Calculated properties

B2 Co2 N3 Y3 (I4/mmm) | r2SCAN | mean atomic volume: 11.9 Å³/atom